{"formula": "Ni2Ag2Sn3", "sg": "Amm2", "xc": "DFT (PBEsol)", "density [g/cm³]": 8.809, "mean distance to the nearest neighbour [Å]": 2.681, "lattice constant a [Å]": 3.922, "lattice constant b [Å]": 3.958, "lattice constant c [Å]": 16.74, "mean distance from the Ag site to its first shell of neighbours [Å]": 2.833}
{"formula": "In4Se3", "sg": "R-3m", "xc": "r2SCAN meta-GGA", "density [g/cm³]": 6.280, "mean distance to the nearest neighbour [Å]": 2.891, "lattice constant a [Å]": 4.128, "lattice constant c [Å]": 37.42, "mean distance from the In site to its first shell of neighbours [Å]": 2.948}
{"formula": "Sc2CrAg", "sg": "P4/mmm", "xc": "DFT (PBEsol)", "density [g/cm³]": 5.744, "mean distance to the nearest neighbour [Å]": 2.824, "lattice constant a [Å]": 3.200, "lattice constant c [Å]": 7.049, "mean distance from the Cr site to its 8 nearest neighbours [Å]": 2.778}
{"formula": "Fe6NO", "sg": "R-3", "xc": "r2SCAN meta-GGA", "density [g/cm³]": 6.938, "mean distance to the nearest neighbour [Å]": 1.961, "lattice constant a [Å]": 4.764, "lattice constant c [Å]": 13.34, "mean distance from the Fe site to its 2 nearest neighbours [Å]": 1.984}
{"formula": "GeSi10C5", "sg": "P3m1", "case": "pressurized to 16 GPa", "xc": "r2SCAN meta-GGA", "density [g/cm³]": 3.737, "mean distance to the nearest neighbour [Å]": 1.976, "shortest distance from Ge to its first shell of neighbours [Å]": 1.847, "longest distance from Ge to its first shell of neighbours [Å]": 1.847, "change in volume [%]": -21.03}
{"formula": "Au2SnBi", "sg": "Cm", "xc": "r2SCAN meta-GGA", "density [g/cm³]": 12.27, "mean distance to the nearest neighbour [Å]": 2.839, "lattice constant a [Å]": 11.19, "lattice constant b [Å]": 8.965, "lattice constant c [Å]": 9.591, "β of the conventional cell [°]": 125.6}
{"formula": "Sr2ScTaO6", "sg": "P4/mmm", "xc": "r2SCAN meta-GGA", "density [g/cm³]": 6.173, "mean distance to the nearest neighbour [Å]": 2.136, "lattice constant a [Å]": 4.045, "lattice constant c [Å]": 8.174, "mean distance from the Sr site to its 12 nearest neighbours [Å]": 2.880}
{"formula": "MgLaCu2", "sg": "Fm-3m", "xc": "DFT (PBEsol)", "density [g/cm³]": 6.142, "mean distance to the nearest neighbour [Å]": 2.943, "lattice constant a [Å]": 6.797, "mean distance from the La site to its 8 nearest neighbours [Å]": 2.943}
{"formula": "La2SbSe", "sg": "Fd-3m", "xc": "DFT (PBEsol)", "density [g/cm³]": 6.535, "mean distance to the nearest neighbour [Å]": 3.096, "lattice constant a [Å]": 12.48}
{"formula": "LaIrSn2", "sg": "Cmcm", "xc": "r2SCAN meta-GGA", "density [g/cm³]": 9.411, "mean distance to the nearest neighbour [Å]": 2.806, "lattice constant a [Å]": 4.570, "lattice constant b [Å]": 18.98, "lattice constant c [Å]": 4.627, "mean distance from the Sn site to its first shell of neighbours [Å]": 2.704}
{"formula": "Sb4SeS2", "sg": "R-3m", "xc": "r2SCAN+rVV10", "density [g/cm³]": 5.525, "mean distance to the nearest neighbour [Å]": 2.786, "lattice constant a [Å]": 4.059, "lattice constant c [Å]": 39.82, "mean distance from the Sb site to its first shell of neighbours [Å]": 2.846}
{"formula": "CsTcF6", "sg": "R-3m", "xc": "r2SCAN meta-GGA", "density [g/cm³]": 3.993, "mean distance to the nearest neighbour [Å]": 2.043, "shortest distance from F to its first shell of neighbours [Å]": 1.877, "longest distance from F to its first shell of neighbours [Å]": 1.877}
{"formula": "C2H10N2Se5", "sg": "P2_12_12", "xc": "r2SCAN+D3(BJ)", "density [g/cm³]": 2.714, "mean distance to the nearest neighbour [Å]": 1.324, "lattice constant a [Å]": 9.937, "lattice constant b [Å]": 12.64, "lattice constant c [Å]": 4.451, "mean distance from the Se site to its first shell of neighbours [Å]": 1.728}
{"formula": "ordered Zr0.5Ti2.5N4", "sg": "Cmmm", "xc": "r2SCAN meta-GGA", "density [g/cm³]": 4.879, "mean distance to the nearest neighbour [Å]": 2.066, "lattice constant a [Å]": 5.943, "lattice constant b [Å]": 8.519, "lattice constant c [Å]": 5.952, "mean distance from the N site to its first shell of neighbours [Å]": 2.105}
{"formula": "Ag2B2S3Se", "sg": "P1", "case": "P1 ordered phase, 40% dissimilar pairs", "xc": "HSE06 hybrid DFT", "density [g/cm³]": 5.111, "mean distance to the nearest neighbour [Å]": 2.106, "lattice constant a [Å]": 5.566, "lattice constant b [Å]": 5.759, "lattice constant c [Å]": 9.867}
{"formula": "Mg3CoAu2", "sg": "P4/mmm", "xc": "r2SCAN meta-GGA", "density [g/cm³]": 9.086, "mean distance to the nearest neighbour [Å]": 2.719, "lattice constant a [Å]": 3.133, "lattice constant c [Å]": 9.790, "mean distance from the Co site to its 8 nearest neighbours [Å]": 2.630}